Simulation summary

Calculations on (cyclopentadienyl)tris(dimethylamido)hafnium adsorbed on a full inhibitor layer of butyl(dimethylamino)dimethylsilane (bound by SiMe2(nBu)(NMe2) + H* → SiC6H15* + C2H7N; 2.1 per nm²) on amorphous SiO2 with 4.1×10¹⁴ OH/cm² (1.45 nm² supercell) with transition-state theory on rev-vdW-DF2//r2SCAN+rVV10 (remark: not checked against measurements; one patch of a glass that a learned potential made; the slab has a lower form; with estimated vibrations) yield a 150 °C rate constant for desorption as the intact molecule, as log10(k/s⁻¹) of 12.0.
Calculations on MoO2Cl2 adsorbed on a full inhibitor layer of (diethylamino)trimethylsilane (bound by SiMe3(NEt2) + H* → SiC3H9* + C4H11N; 2.7 per nm²) on amorphous Al2O3 with 7.2×10¹⁴ OH/cm² (1.11 nm² supercell) with transition-state theory on ωB97M-V//r2SCAN+rVV10 (remark: not checked against measurements; one patch of a glass that a learned potential made; the slab has a lower form; with estimated vibrations) yield a 250 °C rate constant for desorption as the intact molecule, as log10(k/s⁻¹) of 12.5.
With transition-state theory on r2SCAN+rVV10, we obtain for dicarbonyl(methylcyclopentadienyl)(nitrosyl)molybdenum adsorbed on a full inhibitor layer of (dimethylamino)trimethylsilane (bound by SiMe3(NMe2) → SiC5H14N* + ½ H2; 2.0 per nm²) on bare Mo(110) (1.54 nm² cell) (remark: not checked against measurements; it binds more strongly between the inhibitors; with estimated vibrations) a 150 °C rate constant for desorption as the intact molecule, as log10(k/s⁻¹) of 12.9.
Calculations on (cyclopentadienyl)tris(dimethylamido)hafnium adsorbed on a full inhibitor layer of acetic acid (bound by AcOH → C2H3O2* + ½ H2; 7.6 per nm²), less one molecule per cell, on clean Ru(0001) (1.57 nm² supercell) with transition-state theory on optB88-vdW//r2SCAN+rVV10 (remark: not checked against measurements; with estimated vibrations) yield a 150 °C rate constant for desorption as the intact molecule, as log10(k/s⁻¹) of 10.8 and a 250 °C rate constant for desorption as the intact molecule, as log10(k/s⁻¹) of 12.4.
Calculations on tetrakis(tert-butoxo)hafnium adsorbed on a full inhibitor layer of pyridine (bound by pyridine → C5H4N* + ½ H2; 4.7 per nm²) on bare Cu(111) (1.48 nm² cell) with transition-state theory on r2SCAN+rVV10 (remark: not checked against measurements; with estimated vibrations) yield a 150 °C rate constant for desorption as the intact molecule, as log10(k/s⁻¹) of 11.7.
Calculations on bis(ethylbenzene)molybdenum adsorbed on a full inhibitor layer of pyridine (bound by pyridine → C5H4N* + ½ H2; 4.5 per nm²), less one molecule per cell, on TiN(100) (clean surface) (1.78 nm² supercell) with transition-state theory on rev-vdW-DF2//r2SCAN+rVV10 (remark: not checked against measurements; a structure isn't fully relaxed; with estimated vibrations) yield a 150 °C rate constant for desorption as the intact molecule, as log10(k/s⁻¹) of 12.9.
With transition-state theory on r2SCAN+rVV10, we obtain for tetrakis(ethylmethylamido)hafnium adsorbed on a full inhibitor layer of (dimethylamino)trimethylsilane (bound by SiMe3(NMe2) → SiC5H14N* + ½ H2; 2.0 per nm²) on bare W(110) (1.48 nm² cell) (remark: not checked against measurements; with estimated vibrations) a 150 °C rate constant for desorption as the intact molecule, as log10(k/s⁻¹) of 12.4.
Calculations on methylsilane adsorbed on Si0.5Ge0.5(100)-(2×1):Cl (1 Cl per dimer atom) (1.22 nm² supercell) with transition-state theory on HSE06-D3(BJ)//r2SCAN+rVV10 (remark: not checked against measurements; one random arrangement of the alloy) yield a 150 °C rate constant for desorption as the intact molecule, as log10(k/s⁻¹) of 12.9.
With transition-state theory on ωB97M-V//r2SCAN+rVV10, we obtain for butanethiol adsorbed on H/Si(110) (1 H on each first-layer Si) (1.25 nm² supercell) (remark: not checked against measurements) a 150 °C rate constant for desorption as the intact molecule, as log10(k/s⁻¹) of 12.2.
Calculations on HfCl4 adsorbed on a full inhibitor layer of benzoic acid (bound by PhCOOH + NH2* → C7H5O2* + NH3; 4.3 per nm²) on a-Si3N4 slab terminated by NH2 (4.3 nm⁻²) and NH (4.3 nm⁻²) (1.16 nm² supercell) with transition-state theory on optB88-vdW//r2SCAN+rVV10 (remark: not checked against measurements; one patch of a glass that a learned potential made; the slab has a lower form; with estimated vibrations) yield a 150 °C rate constant for desorption as the intact molecule, as log10(k/s⁻¹) of 11.4, a 250 °C rate constant for desorption as the intact molecule, as log10(k/s⁻¹) of 12.4 and a 350 °C rate constant for desorption as the intact molecule, as log10(k/s⁻¹) of 13.0.